Simulation summary

In the lab, FeAsTe (P21/c) shows a density of 7.98 g/cm³ (arsenopyrite type, 298 K, X-ray density). Calculations on FeAsTe in P21/c with HSE06 yield a theoretical density of 8.117 g cm⁻³, an average nearest-neighbour interatomic distance of 2.392 Å, a cell parameter a of 6.154 Å, a unit-cell edge length b of 6.109 Å, a lattice constant c of 6.179 Å and a conventional-cell β of 114.5 °.